Relaxed structures from a DFT study of Mg on Si's site next to P on Si's site in SiC (P63mc); 4H polytype

They can include metastable forms, forms that only their symmetry keeps from distorting, and reference structures, such as a clean host or a free molecule. Many lattices were held, and may come from another functional. Learned potentials proposed many of the starting structures, and made any amorphous part.

A supercell with the defect (48 C, 1 Mg, 1 P and 46 Si atoms, net moment 1 μB), relaxed in r2SCAN:
96
Lattice="9.2337 5.3311 0 -9.2337 5.3311 0 0 5.3311 10.0772" pbc="T T T"
Si -4.62 2.669 0.003
Si -1.537 7.995 0.006
Si 0.002 10.66 0
C -1.539 2.664 1.892
C 1.54 2.663 1.893
C -6.156 5.331 1.89
C -3.073 5.324 1.886
C 0 5.32 1.872
C 3.069 5.332 1.896
C 6.139 5.338 1.876
C -4.629 8.004 1.873
C -1.53 7.996 1.915
C 1.538 7.996 1.883
C 4.611 7.996 1.892
C 0.012 10.663 1.878
Si 0.001 1.772 2.52
Si -4.615 4.442 2.517
Si -1.527 4.444 2.502
Si 1.531 4.44 2.51
Si 4.614 4.445 2.514
Si -6.158 7.107 2.519
Si -3.101 7.107 2.498
Si 0.023 7.077 2.525
Si 3.078 7.111 2.525
Si 6.153 7.112 2.52
Si -1.546 9.806 2.519
Si 1.536 9.768 2.518
C -3.277 7.008 4.334
C -1.554 9.966 4.336
C 1.509 4.435 4.44
C -1.472 4.473 4.431
C 0.16 6.944 4.37
C -6.184 7.107 4.415
C 3.109 7.114 4.419
C 6.154 7.15 4.416
C -4.628 9.778 4.409
C 1.532 9.752 4.412
C 4.624 9.771 4.413
C 0.013 12.449 4.415
P 0.038 5.337 5.023
Si 3.087 5.344 5.047
Si -4.647 8.004 5.048
Mg -1.517 8.003 5.022
Si 1.556 7.967 5.04
Si 7.71 7.989 5.045
Si -3.075 10.686 5.032
Si -0.008 10.662 5.035
Si 3.072 10.657 5.039
Si -3.07 5.33 5.059
Si -7.7 7.981 5.055
Si 4.628 8.001 5.05
C 0.006 5.33 6.862
C -4.62 7.999 6.931
C 1.537 7.996 6.925
C 4.618 8 6.933
C -6.153 10.662 6.928
C -3.08 10.662 6.926
C -0.001 10.657 6.927
C 3.077 10.661 6.924
C 6.159 10.661 6.935
C -1.539 13.327 6.927
C 1.54 13.324 6.933
C -1.548 7.994 7.091
Si 1.55 6.23 7.548
Si -0.001 14.205 7.549
Si -1.548 6.248 7.568
Si -6.154 8.885 7.562
Si -3.066 8.879 7.573
Si -0.02 8.874 7.57
Si 3.073 8.887 7.556
Si 6.157 8.885 7.564
Si -1.54 11.544 7.556
Si 1.534 11.543 7.558
Si -4.611 11.551 7.559
Si 4.613 11.555 7.556
C 1.533 6.22 9.441
C 3.075 8.89 9.449
C -0.001 14.221 9.443
C -1.534 6.195 9.466
C -6.159 8.888 9.453
C -3.096 8.893 9.473
C 0.014 8.892 9.468
C 6.156 8.882 9.457
C -4.62 11.554 9.454
C -1.539 11.551 9.454
C 1.539 11.554 9.451
C 4.614 11.554 9.451
Si -1.539 7.996 10.059
Si 1.538 8.001 10.075
Si 4.611 8.001 10.066
Si -6.157 10.663 10.073
Si -3.079 10.659 10.075
Si 0.003 10.658 10.068
Si 3.076 10.665 10.075
Si 6.153 10.66 10.075
Si 1.54 13.329 10.071

A supercell with the defect (48 C, 1 Mg, 1 P and 46 Si atoms, net moment 1 μB), relaxed in HSE06:
96
Lattice="9.2337 5.3311 0 -9.2337 5.3311 0 0 5.3311 10.0772" pbc="T T T"
Si -4.62 2.669 0.004
Si -1.536 7.995 0.006
Si 0.003 10.66 0.002
C -1.538 2.663 1.892
C 1.541 2.663 1.893
C -6.156 5.331 1.891
C -3.073 5.323 1.887
C 0.001 5.319 1.871
C 3.07 5.331 1.896
C 6.14 5.337 1.877
C -4.628 8.004 1.873
C -1.529 7.998 1.915
C 1.539 7.995 1.883
C 4.612 7.996 1.893
C 0.012 10.663 1.878
Si 0.003 1.772 2.52
Si -4.615 4.441 2.516
Si -1.525 4.442 2.501
Si 1.532 4.44 2.51
Si 4.616 4.446 2.515
Si -6.158 7.107 2.517
Si -3.096 7.106 2.482
Si 0.024 7.076 2.522
Si 3.078 7.111 2.524
Si 6.154 7.111 2.522
Si -1.543 9.809 2.525
Si 1.535 9.768 2.518
C -3.297 6.993 4.329
C -1.553 9.96 4.338
C 1.511 4.437 4.441
C -1.469 4.473 4.432
C 0.159 6.94 4.368
C -6.18 7.107 4.414
C 3.109 7.115 4.419
C 6.153 7.153 4.417
C -4.626 9.781 4.41
C 1.531 9.754 4.412
C 4.622 9.773 4.413
C 0.018 12.453 4.416
P 0.04 5.333 5.022
Si 3.086 5.347 5.046
Mg -1.507 8.014 5.026
Si 1.556 7.969 5.038
Si 4.628 8.003 5.049
Si 7.712 7.987 5.044
Si -3.067 10.689 5.028
Si -0.014 10.667 5.028
Si 3.07 10.658 5.039
Si -3.068 5.313 5.065
Si -7.7 7.984 5.054
Si -4.656 8.016 5.055
C 0.006 5.329 6.859
C -4.621 8 6.933
C 1.535 7.996 6.925
C 4.617 8 6.933
C -6.154 10.662 6.928
C -3.08 10.663 6.926
C -0.002 10.657 6.925
C 3.076 10.661 6.924
C 6.159 10.66 6.937
C -1.538 13.327 6.927
C 1.54 13.324 6.934
C -1.552 7.991 7.096
Si 1.549 6.231 7.547
Si -0.001 14.205 7.549
Si -1.548 6.244 7.571
Si -6.156 8.886 7.564
Si -3.067 8.882 7.576
Si -0.021 8.875 7.569
Si 3.072 8.887 7.555
Si 6.156 8.883 7.565
Si -1.54 11.543 7.555
Si 1.532 11.542 7.557
Si -4.611 11.551 7.558
Si 4.612 11.554 7.557
C 1.533 6.22 9.44
C 3.074 8.89 9.449
C -0.001 14.221 9.444
C -1.533 6.194 9.467
C -6.159 8.888 9.454
C -3.097 8.893 9.474
C 0.013 8.892 9.467
C 6.156 8.882 9.457
C -4.62 11.554 9.454
C -1.539 11.551 9.454
C 1.539 11.554 9.451
C 4.614 11.554 9.451
Si -1.539 7.995 10.058
Si 1.538 8.001 10.074
Si 4.611 8.001 10.065
Si -6.158 10.663 10.073
Si -3.079 10.659 10.073
Si 0.003 10.658 10.066
Si 3.075 10.665 10.075
Si 6.153 10.66 10.076
Si 1.539 13.329 10.07

A supercell with the defect (48 C, 1 Mg, 1 P and 46 Si atoms, net moment 1 μB), relaxed in PBEsol:
96
Lattice="9.2337 5.3311 0 -9.2337 5.3311 0 0 5.3311 10.0772" pbc="T T T"
Si -4.621 2.669 0.004
Si 1.54 2.67 0
Si -1.537 7.996 0.005
C -1.54 2.663 1.889
C 1.541 2.662 1.896
C -6.156 5.331 1.891
C -3.072 5.325 1.885
C -0.002 5.322 1.873
C 3.067 5.331 1.897
C 6.136 5.338 1.875
C -4.629 8.004 1.871
C -1.531 7.994 1.912
C 1.538 7.997 1.884
C 4.61 7.996 1.893
C 0.013 10.663 1.878
Si -0.001 1.772 2.519
Si -4.613 4.442 2.519
Si -1.529 4.444 2.504
Si 1.529 4.44 2.512
Si 4.612 4.443 2.514
Si -6.157 7.107 2.522
Si -3.105 7.106 2.509
Si 0.022 7.079 2.524
Si 3.077 7.111 2.526
Si 6.152 7.111 2.518
Si -1.548 9.803 2.508
Si 1.538 9.768 2.519
C -3.262 7.018 4.335
C -1.552 9.982 4.332
C 1.503 4.433 4.441
C -1.472 4.472 4.432
C 0.161 6.945 4.37
C -6.188 7.106 4.415
C 3.108 7.11 4.42
C 6.154 7.146 4.414
C 1.535 9.75 4.413
C -4.631 9.773 4.409
C 4.626 9.766 4.413
C 0.008 12.446 4.414
P 0.035 5.334 5.023
Si 3.083 5.34 5.047
Si -4.64 7.992 5.042
Mg -1.527 7.995 5.022
Si 1.557 7.965 5.042
Si 7.708 7.989 5.046
Si -3.087 10.684 5.038
Si 0.004 10.66 5.044
Si 3.077 10.657 5.039
Si -3.072 5.34 5.05
Si -7.7 7.977 5.056
Si 4.626 7.999 5.051
C 0.005 5.33 6.858
C -4.619 7.999 6.928
C 1.538 7.997 6.927
C 4.618 7.999 6.934
C -6.154 10.661 6.928
C -3.081 10.663 6.928
C 0.001 10.658 6.931
C 3.078 10.661 6.925
C 6.16 10.663 6.932
C -1.539 13.327 6.927
C 1.539 13.324 6.934
C -1.542 8.002 7.094
Si 1.548 6.23 7.548
Si -0.001 14.207 7.548
Si -1.546 6.247 7.565
Si -6.152 8.884 7.561
Si -3.068 8.88 7.572
Si -0.015 8.876 7.575
Si 3.074 8.888 7.557
Si 6.156 8.888 7.562
Si -1.541 11.545 7.556
Si 1.537 11.545 7.56
Si -4.613 11.552 7.561
Si 4.615 11.556 7.555
C 1.534 6.22 9.441
C 3.075 8.891 9.449
C 0 14.222 9.442
C -1.533 6.195 9.463
C -6.159 8.889 9.453
C -3.097 8.894 9.473
C 0.017 8.894 9.471
C 6.156 8.883 9.455
C -4.62 11.554 9.455
C -1.539 11.552 9.454
C 1.539 11.555 9.453
C 4.614 11.554 9.45
Si -1.538 7.997 10.054
Si 4.611 8.001 10.067
Si -9.231 10.66 10.076
Si -6.157 10.663 10.074
Si -3.08 10.66 10.076
Si 0.003 10.659 10.069
Si 3.076 10.665 10.076
Si 6.152 10.66 10.071
Si 1.54 13.331 10.07

A supercell with the defect (48 C, 1 Mg, 1 P and 46 Si atoms, net moment 1 μB), relaxed in RPBE:
96
Lattice="9.2337 5.3311 0 -9.2337 5.3311 0 0 5.3311 10.0772" pbc="T T T"
Si -4.621 2.669 0.003
Si 1.54 2.67 0
Si -1.537 7.996 0.005
C -1.54 2.663 1.889
C 1.541 2.662 1.895
C -6.156 5.331 1.891
C -3.073 5.325 1.885
C -0.002 5.322 1.873
C 3.068 5.331 1.897
C 6.136 5.337 1.875
C -4.629 8.004 1.871
C -1.531 7.994 1.913
C 1.538 7.997 1.883
C 4.61 7.995 1.893
C 0.013 10.662 1.878
Si -0.001 1.772 2.519
Si -4.613 4.442 2.519
Si -1.529 4.444 2.503
Si 1.529 4.44 2.511
Si 4.612 4.443 2.514
Si -6.157 7.107 2.522
Si -3.104 7.106 2.508
Si 0.022 7.079 2.524
Si 3.077 7.11 2.526
Si 6.152 7.111 2.518
Si -1.548 9.803 2.507
Si 1.538 9.768 2.519
C -3.262 7.019 4.335
C -1.553 9.981 4.333
C 1.506 4.431 4.439
C -1.475 4.471 4.43
C 0.16 6.949 4.37
C -6.187 7.106 4.415
C 3.108 7.11 4.42
C 6.154 7.146 4.414
C 1.534 9.75 4.413
C -4.63 9.773 4.408
C 4.626 9.766 4.413
C 0.008 12.446 4.414
P 0.035 5.335 5.023
Si 3.084 5.34 5.046
Si -4.64 7.993 5.042
Mg -1.527 7.996 5.023
Si 1.557 7.965 5.042
Si 7.708 7.989 5.045
Si -3.087 10.684 5.038
Si 0.004 10.66 5.044
Si 3.076 10.656 5.038
Si -3.073 5.339 5.051
Si -7.7 7.977 5.056
Si 4.626 7.999 5.051
C 0.004 5.33 6.862
C -4.619 7.999 6.928
C 1.538 7.997 6.927
C 4.618 7.999 6.934
C -6.154 10.661 6.928
C -3.081 10.663 6.928
C 0.001 10.657 6.931
C 3.078 10.661 6.925
C 6.16 10.663 6.932
C -1.539 13.327 6.927
C 1.54 13.324 6.934
C -1.542 8.002 7.093
Si 1.549 6.23 7.548
Si -0.001 14.207 7.549
Si -1.547 6.248 7.566
Si -6.152 8.884 7.561
Si -3.067 8.879 7.573
Si -0.016 8.875 7.575
Si 3.074 8.887 7.557
Si 6.157 8.888 7.562
Si -1.541 11.545 7.557
Si 1.537 11.544 7.56
Si -4.613 11.552 7.561
Si 4.615 11.556 7.555
C 1.534 6.22 9.441
C 3.075 8.891 9.449
C 0 14.222 9.442
C -1.533 6.195 9.464
C -6.159 8.889 9.452
C -3.097 8.894 9.473
C 0.017 8.893 9.471
C 6.157 8.882 9.455
C -4.62 11.554 9.454
C -1.539 11.552 9.454
C 1.539 11.555 9.452
C 4.614 11.554 9.45
Si -1.538 7.997 10.054
Si 4.612 8.001 10.066
Si -9.231 10.66 10.076
Si -6.157 10.663 10.074
Si -3.08 10.66 10.076
Si 0.003 10.659 10.069
Si 3.076 10.665 10.075
Si 6.152 10.66 10.071
Si 1.54 13.331 10.07
